Computed values

PET-OMAD-S (machine-learned potential) run on Na3LiH4Se4 in P2 finished: formation energy = -0.58 eV/atom
PET-OMAD-S (machine-learned potential) run on MgZr2Pt2 in P4/mbm, neutral H interstitial, 30-atom cell, from the pure elements finished: formation energy = -0.43 eV
WC run on Al2Ga3P2As3 in Cm (remark: doubtful: it includes the strain energy of another functional's geometry) finished: energy of mixing from Al5P2As3 and Ga5P2As3 in the Imm2 structure = -0.207 meV/atom
mBEEF run on Au5In in P4/mmm, substitutional Ni impurity at the Au site (next to 9 Au and 1 In), site fraction 1/20 (remark: doubtful: it includes the strain energy of another functional's geometry) finished: substitution energy = 0.41 eV
r2SCANh run on SnGe3 in C2/m, neutral antisite Sn on the Ge sublattice (site 6 of 6), calculated in a cell of 32 atoms finished: computed gap between filled and empty levels = 0.138 eV
optPBE-vdW run on SnSbTe3 in P2_1/m, two-dimensional structure, 2-layer slab finished: work function = 5.04 eV
SevenNet-l3i5 (machine-learned potential) run on WMo5Ir4Pt2 in Pmm2, neutral Mo vacancy (site 3 of 5), 48-atom cell, from the pure elements finished: formation energy = 1.70 eV
HSE12 run on Li2CdSiSe2STe in Cm finished: computed band gap = 2.95 eV